Simulation summary

CaRu2P2 (I4/mmm), constrained to the CaCo2P2 lattice by HSE06 -> lowest optical phonon at the zone centre (negative if imaginary) 184.3 cm⁻¹
Sb4Se3 (R-3m), under uniaxial strain of +1% in the [1-100] direction by r2SCAN+D3(BJ) -> lowest optical phonon at the zone centre (negative if imaginary) 25.43 cm⁻¹
Rb4SSe (P4/mmm), biaxially strained by -0.5% in the (001) plane by HSE06 -> lowest optical phonon at the zone centre (negative if imaginary) 46.40 cm⁻¹
Cd3HgTe4 (R3m), +2.25% uniaxial strain along [1-100], other dimensions held by PBEsol (remark: doubtful: differences from other cells or methods may come from unequal k-meshes, smearings or other settings) -> lowest optical phonon at the zone centre (negative if imaginary) 20.68 cm⁻¹
NiZrF6 (R-3) by SevenNet-l3i5 (machine-learned potential) (remark: doubtful) -> lowest optical phonon at the zone centre (negative if imaginary) -49.45 cm⁻¹
MgSe2 (R-3m), biaxially strained by +1.2% in the (0001) plane by AM05 -> lowest optical phonon at the zone centre (negative if imaginary) 82.59 cm⁻¹
CaIn2Te4 (I4/m) by PBEsol -> lowest optical phonon at the zone centre (negative if imaginary) -55.36 cm⁻¹, mean electronic relative permittivity 9.851, long-wavelength refractive index (mean over directions) 3.139
B20 PdAl by HSEsol -> lowest optical phonon at the zone centre (negative if imaginary) 132.8 cm⁻¹
PbGe7 (P-4m2) by HSE12 -> lowest optical phonon at the zone centre (negative if imaginary) 43.69 cm⁻¹
Mg8SeSTe6 (Pm), under uniaxial strain of -2% in the [010] direction by r2SCAN -> lowest optical phonon at the zone centre (negative if imaginary) 41.58 cm⁻¹
Hf2NbSb (P4/mmm) by PBEsol -> lowest optical phonon at the zone centre (negative if imaginary) 97.78 cm⁻¹
CsRbLi2HfSe4 (P2) by r2SCAN -> lowest optical phonon at the zone centre (negative if imaginary) 23.80 cm⁻¹
NbCo2Cu (P4/mmm), on the lattice of NbRh2Cu by r2SCAN -> lowest optical phonon at the zone centre (negative if imaginary) 111.4 cm⁻¹
MgHfRuAu (F-43m) by PBEsol -> lowest optical phonon at the zone centre (negative if imaginary) 120.8 cm⁻¹
zirconium disulfide (P21/m) by r2SCAN -> lowest optical phonon at the zone centre (negative if imaginary) 112.1 cm⁻¹, mean lattice thermal conductivity at 300 K 9.476 W/(m K), mean lattice thermal conductivity at 300 K with a single isotope of each element 9.702 W/(m K); vs lab value: ZrS2 (P-3m1): thermal conductivity 2.22 W/(m K)
BaSrBi10 (C2/m), shear strain of +6.75% between the [010] and [100] directions by r2SCAN (remark: doubtful: it relaxed to a cell whose proportions differ from the given one's by over 8%) -> lowest optical phonon at the zone centre (negative if imaginary) 20.49 cm⁻¹
SrSnTeO6 (P312) by HSE06 -> lowest optical phonon at the zone centre (negative if imaginary) 122.7 cm⁻¹
Sc3Zn2Ga (P-3m1), biaxially strained by -1.6% in the (0001) plane by r2SCAN -> lowest optical phonon at the zone centre (negative if imaginary) 102.3 cm⁻¹
MgYAgCu (F-43m) by PET-OMat-S (machine-learned potential) -> lowest optical phonon at the zone centre (negative if imaginary) 68.72 cm⁻¹
TiNb4 (R-3m) by r2SCAN -> lowest optical phonon at the zone centre (negative if imaginary) 122.9 cm⁻¹
kesterite Cu2ZnGeS4 (I-4), +3% biaxial strain in the (110) plane, other dimensions held by HSE06 -> lowest optical phonon at the zone centre (negative if imaginary) 68.28 cm⁻¹
Cs2Li3At5 (C2/m), biaxially strained by +3.6% in the (100) plane by PET-MAD-S 1.6 (machine-learned potential) -> lowest optical phonon at the zone centre (negative if imaginary) 14.68 cm⁻¹
Hg3SSe2 (I-4m2) by r2SCAN -> lowest optical phonon at the zone centre (negative if imaginary) 15.63 cm⁻¹
Rb2SnF2Cl4 (C2/m), on the lattice of Rb2GeF2Cl4 by r2SCAN -> lowest optical phonon at the zone centre (negative if imaginary) -44.24 cm⁻¹
Hf2N2Se (P-3m1) by r2SCAN -> lowest optical phonon at the zone centre (negative if imaginary) 114.8 cm⁻¹, mean lattice thermal conductivity at 300 K 16.45 W/(m K), lattice thermal conductivity across the c axis at 300 K 20.63 W/(m K), lattice thermal conductivity along the c axis at 300 K 8.105 W/(m K), mean lattice thermal conductivity at 300 K with a single isotope of each element 18.17 W/(m K)
ZrGeO4 (I41/a), +1.5% biaxial strain in the (001) plane by PET-MAD-S 1.6 (machine-learned potential) -> lowest optical phonon at the zone centre (negative if imaginary) 165.6 cm⁻¹
HfRu2Si2 (I4/mmm) by PBEsol -> lowest optical phonon at the zone centre (negative if imaginary) 82.75 cm⁻¹
eta-AuSn4 (Ccce), under uniaxial strain of +0.8% in the [100] direction by r2SCAN -> lowest optical phonon at the zone centre (negative if imaginary) 31.19 cm⁻¹
Mn2FeSi (F-43m), constrained to the Mn2FeGe lattice by PET-OMat-S (machine-learned potential) -> lowest optical phonon at the zone centre (negative if imaginary) 224.5 cm⁻¹
Be4CdTe5 (I-4m2) by r2SCAN -> lowest optical phonon at the zone centre (negative if imaginary) 40.90 cm⁻¹
Hf2CTe (R-3m) by PET-MAD-S 1.6 (machine-learned potential) -> lowest optical phonon at the zone centre (negative if imaginary) 110.7 cm⁻¹
LaCuSn (P63mc) by PET-MAD-S 1.6 (machine-learned potential) (remark: doubtful: it relaxed to a cell whose proportions differ from the given one's by over 8%) -> lowest optical phonon at the zone centre (negative if imaginary) 31.35 cm⁻¹